First-principles data

PdCo₂ (P-3m1), (11-20) facet, 3.9 Å thick film / DFT-PBE / surface energy: 1.9 J/m²
O3-type sodium thiochromite, (11-20) facet, 3.5 Å thick film / DFT-PBEsol / surface energy: 0.6 J/m²
WPtNi (Imm2), (010) surface, 3.8 Å film / DFT-PBE / surface energy: 2.9 J/m²
MnWAs (P4/nmm), (100) facet, 9.4 Å thick film / DFT (LDA) (remark: doubtful: it includes the strain energy of another functional's geometry) / surface energy: 2.3 J/m²
cubic palladium diselenide, (010) facet, 12.5 Å thick film / SevenNet-l3i5 (machine-learned potential) / surface energy: 0.0 J/m²
TiZrC₂ (R-3m), (11-20) facet, 8.0 Å thick film / PET-OMAD-S (machine-learned potential) / surface energy: 3.5 J/m²
AlN (Fm-3m), (001) surface, 16.2 Å film / PBE+D4 (remark: doubtful: it includes the strain energy of another functional's geometry) / surface energy: 2.0 J/m²
HgCd₅S₆ (Cm), (010) facet, 6.3 Å thick film / DFT-PBE / surface energy: 0.4 J/m²